| Formula | Theory | Remark | Static dielectric constant |
|---|---|---|---|
| amorphous Pb50Ti50 oxide | r2SCAN | a learned potential made the glass | 24.6 |
| a-(SiO<sub>2</sub>)<sub>0.95</sub>(BaO)<sub>0.05</sub> | r2SCAN | a learned potential made the glass | 4.60 |
| a-(SiO<sub>2</sub>)<sub>0.947</sub>(K<sub>2</sub>O)<sub>0.053</sub> | r2SCAN | a learned potential made the glass | 4.58 |
| a-Si<sub>38</sub>C<sub>27</sub>H<sub>35</sub> (at.%, density 2.361 g/cm³) | r2SCAN | a learned potential made the glass | 9.39 |
| a-Si<sub>0.7</sub>Mg<sub>0.3</sub>O<sub>1.035</sub>N<sub>0.443</sub> | r2SCAN | a learned potential made the glass | 7.42 |
| a-Si<sub>0.94</sub>B<sub>0.06</sub>O<sub>0.884</sub>N<sub>0.724</sub> | r2SCAN | a learned potential made the glass | 5.49 |
| a-(Ta<sub>2</sub>O<sub>5</sub>)<sub>0.25</sub>(SiO<sub>2</sub>)<sub>0.395</sub>(ZrO<sub>2</sub>)<sub>0.289</sub>(Y<sub>2</sub>O<sub>3</sub>)<sub>0.066</sub> | r2SCAN | a learned potential made the glass | 13.7 |
| a-Si<sub>0.95</sub>B<sub>0.05</sub>O<sub>0.608</sub>N<sub>0.912</sub> | r2SCAN | a learned potential made the glass | 6.67 |
| a-Zr<sub>0.9</sub>La<sub>0.1</sub>O<sub>0.78</sub>N<sub>0.78</sub> | r2SCAN | a learned potential made the glass | 30.1 |
| a-(B<sub>2</sub>O<sub>3</sub>)<sub>0.52</sub>(Al<sub>2</sub>O<sub>3</sub>)<sub>0.48</sub> | r2SCAN | a learned potential made the glass | 5.82 |
| a-(SiO<sub>2</sub>)<sub>0.649</sub>(Al<sub>2</sub>O<sub>3</sub>)<sub>0.216</sub>(B<sub>2</sub>O<sub>3</sub>)<sub>0.135</sub> | r2SCAN | a learned potential made the glass | 4.48 |
| a-Ge<sub>5</sub>Se<sub>35</sub>S<sub>60</sub> | r2SCAN | a learned potential made the glass | 5.59 |